{"formula": "rhombohedral Cs4BeP2", "sg": "R-3m", "xc": "PBEsol", "electron effective mass [m₀]": 0.33}
{"formula": "CoS2O6F2", "sg": "P-3", "case": "sheet, 2 layers", "xc": "HISS", "electron effective mass [m₀]": 5.56}
{"formula": "monoclinic LiCrBr4", "sg": "P2/m", "case": "two-dimensional structure, 3 layers", "xc": "HSE06", "electron effective mass [m₀]": 0.95}
{"formula": "SnTeS4", "sg": "Pmn21", "case": "sheet, 1 layer", "xc": "HISS", "remark": "doubtful", "electron effective mass [m₀]": 0.41}
{"formula": "LiLuTe2", "sg": "P-3m1", "xc": "HSE06", "electron effective mass [m₀]": 0.47}
{"formula": "triclinic Ga2ScIn3N6", "sg": "P1", "xc": "r2SCAN", "electron effective mass [m₀]": 0.16}
{"formula": "SrTl2O2", "sg": "R-3m", "xc": "r2SCAN+D3(BJ)", "electron effective mass [m₀]": 0.27}
{"formula": "monoclinic HfGeN2O", "sg": "Cc", "xc": "PBEsol", "electron effective mass [m₀]": 0.67}
{"formula": "Ga4AlPSb4", "sg": "Imm2", "xc": "r2SCAN", "remark": "doubtful", "electron effective mass [m₀]": 0.06}
{"formula": "β-V2O5", "sg": "P21/m", "xc": "r2SCAN+rVV10", "electron effective mass [m₀]": 1.08}
{"formula": "Ga2Te4Se", "sg": "C2/m", "xc": "r2SCAN+D4", "electron effective mass [m₀]": 0.36}
{"formula": "monoclinic Sn3ZnO4", "sg": "Pm", "xc": "r2SCAN+rVV10", "electron effective mass [m₀]": 0.30}
{"formula": "rhombohedral CaMgSbI", "sg": "R-3m", "case": "two-dimensional structure, 2 layers", "xc": "PBEsol+D3", "electron effective mass [m₀]": 0.24}
{"formula": "trigonal Sr5Nb4O15", "sg": "P-3m1", "xc": "r2SCAN", "electron effective mass [m₀]": 0.86}
{"formula": "monoclinic Zr2SnS2Se4", "sg": "Cm", "xc": "r2SCAN+D3(BJ)", "remark": "doubtful", "electron effective mass [m₀]": 0.47}
{"formula": "rhombohedral Cd2HgZn2Se5", "sg": "R3m", "xc": "HISS", "electron effective mass [m₀]": 0.11}
{"formula": "orthorhombic CaAg2SiSe4", "sg": "I222", "xc": "r2SCAN+D3(BJ)", "electron effective mass [m₀]": 0.22}
{"formula": "MgMoN2", "sg": "P63/mmc", "xc": "r2SCAN", "electron effective mass [m₀]": 0.61}
{"formula": "rhombohedral Mg2PbMnO6", "sg": "R3", "xc": "PBEsol+U", "electron effective mass [m₀]": 1.83}
{"formula": "trigonal PoBiBr", "sg": "P3m1", "xc": "HSE06+D3(BJ)", "electron effective mass [m₀]": 0.13}
{"formula": "monoclinic MgZnSiGeO6", "sg": "Cm", "xc": "rSCAN", "electron effective mass [m₀]": 0.32}
{"formula": "Mg2BeS2Se", "sg": "I4mm", "xc": "PBEsol", "electron effective mass [m₀]": 0.37}
{"formula": "orthorhombic YGe2NbO6", "sg": "Amm2", "xc": "r2SCAN", "electron effective mass [m₀]": 0.68}
{"formula": "RhSbO4", "sg": "P21/c", "xc": "r2SCAN+rVV10", "electron effective mass [m₀]": 0.96}
{"formula": "orthorhombic In3AsSSe2", "sg": "Pmn21", "xc": "HSE06", "electron effective mass [m₀]": 0.15}
{"formula": "monoclinic CsRbK2Pt2Te4", "sg": "C2", "xc": "mBJ", "remark": "doubtful", "electron effective mass [m₀]": 0.57}
{"formula": "monoclinic La3BiIn4O12", "sg": "Pm", "xc": "r2SCAN", "electron effective mass [m₀]": 1.10}
{"formula": "triclinic MgGa2SeSTe2", "sg": "P1", "xc": "r2SCAN", "electron effective mass [m₀]": 0.22}
{"formula": "monoclinic Sr5N2S2", "sg": "C2/m", "xc": "LDA", "electron effective mass [m₀]": 0.27}
{"formula": "2H-MoSSe", "xc": "LDA", "electron effective mass [m₀]": 0.58}
{"formula": "rhombohedral ordered Mg0.8Zn0.2Se", "sg": "R3m", "xc": "LDA", "electron effective mass [m₀]": 0.16}
{"formula": "monoclinic Hf2ZrSe6", "sg": "C2/m", "case": "two-dimensional structure, 1 layer", "xc": "r2SCAN+D3(BJ)", "remark": "doubtful", "electron effective mass [m₀]": 0.39}